Simulation summary

| Formula | Symmetry | System | Theory | Remark | Result | lab value |
|---|---|---|---|---|---|---|
| Zn₃W₃O₈ | No. 160 | - | r2SCAN | - | magnetic moment 0.00 μB/atom | - |
| GaSb₂ | No. 160 | - | HSE06 | - | calculated smallest direct gap 0.52 eV | - |
| CsNbHg₆P₁₃ | No. 147 | - | HSE06 | - | calculated smallest direct gap 0.63 eV | - |
| BaSi₃O₇ | No. 40 | (010) surface plane | r2SCAN | - | surface energy γ 0.52 J/m^2 | - |
| L12 HfAl₃ | No. 221 | - | r2SCAN | - | calculated band gap 0.00 eV | HfAl3 (I4/mmm): band gap = 0 eV (metallic, no gap) |
| Ba₁₁Ga₉C₆₀ | No. 38 | - | r²SCAN+rVV10 | - | average volume per atom 15.1 Å³ per atom | - |
| Cu₂CdSiTeS₃ | No. 8 | - | r²SCANh | - | calculated band gap 1.68 eV | - |
| CsPmO₂ | No. 194 | - | r2SCAN | 4f moments left out | magnetic moment 0.00 μB/atom | - |
| ZrAl₄C₄ | No. 164 | (0001) surface plane | r2SCAN | - | surface energy γ 1.20 J/m^2 | - |
| MnGa₁₄SnAs₁₆ | No. 121 | - | r2SCAN | - | density 5.25 g/cm^3; formation energy with respect to competing phases 16 meV atom⁻¹; atomisation energy per atom 3.29 eV per atom | - |
| HfZrN₂ | No. 166 | - | r2SCAN | - | magnetic moment 0.00 μB/atom | - |
| Rb8H3S | R-3m | - | r²SCAN+rVV10 | - | magnetic moment 0.00 μB/atom | - |
| Y₉N₁₁ | No. 123 | - | r2SCAN | - | E_f -1.70 eV per atom | - |
| Ba₃Sr₉Bi₄I₁₂ | No. 223 | - | r²SCAN+rVV10 | - | average volume per atom 44.3 Å³ per atom | - |
| Ti₃P₂SI | No. 156 | - | r²SCAN+D4 | - | layer exfoliation energy 27.6 meV Å⁻²; E_exf (no vdW term) 14.6 meV Å⁻² | - |
| Hg₃Ga₂S₆ | No. 4 | spin-unpolarized | r2SCAN | - | density 5.92 g/cm^3; atomisation energy per atom 2.73 eV per atom | - |
| Ra₂N | No. 186 | - | r²SCAN+rVV10 | - | E_f -0.43 eV per atom | - |
| LiGaBr4 | I-4 | - | DD-r²SCANH with spin-orbit coupling | - | calculated band gap 6.61 eV | - |
| FeRh2Zn | P4/mmm | (110) surface | r2SCAN | - | electron work function 4.77 eV | - |
| Lu₁₂Zr₁₀O₃₄(BO₄)(PO₄) | No. 8 | - | HSE06 | - | calculated band gap 5.00 eV | - |
| Ag₂GeS₃ | No. 9 | - | HSE06 | - | magnetic moment 0.00 μB/atom | - |
| CsTaF6 | R-3 | - | r²SCAN+rVV10 | - | density 5.16 g/cm^3; formation energy with respect to competing phases -63 meV atom⁻¹; atomisation energy per atom 5.33 eV per atom | - |
| RbCuZrS3 | Pnma | - | r2SCAN | - | lowest energy change on exchanging the positions of two dissimilar atoms 1.98 eV | - |
| CrPa2O8 | P-1 | - | r2SCAN | - | magnetic moment 0.00 μB/atom | - |
| Ca₂Rh₃Ir₃B₄ | No. 10 | - | r2SCAN | - | average volume per atom 13.1 Å³ per atom | - |
| GdHf3Ti8O23F | P1 | - | HSE06 | - | calculated smallest direct gap 4.93 eV | - |
| YI | No. 187 | face: (0 0 1) | r2SCAN | with most of the surface rearranged | {0001} Wulff area fraction 27 % | - |
| Au₂In₂Sn | No. 194 | - | r2SCAN | - | magnetic moment 0.00 μB/atom | - |
| HoPaO4 | I41/amd | - | r2SCAN | - | stabilisation energy of the self-trapped hole relative to the delocalised hole 0.05 eV; depth of the in-gap state of the self-trapped hole 0.91 eV | - |
| CuTcO₄ | No. 152 | (01-12) surface plane | r²SCAN+U+rVV10 | - | surface energy γ 0.34 J/m^2 | - |
| BeF₂ | No. 63 | (021) surface plane | r²SCAN+rVV10 | - | surface energy γ 0.22 J/m^2 | - |
| MgNb3S6 | P63/mcm | - | r²SCAN+rVV10 | - | E_f -1.44 eV per atom | - |